{"formula": "Na2 Zn17", "sg": "R-3m", "case": "species: Al", "xc": "r2SCAN meta-GGA", "energy given off on taking up solid Al [eV per Al atom]": 0.00, "mass that the first step takes up as Al [%]": 0.0}